DFT results

Compound	Symmetry	Functional	Cell volume per atom [Å3/atom]
LaReN3	Pm-3m	GGA-PBE	12.4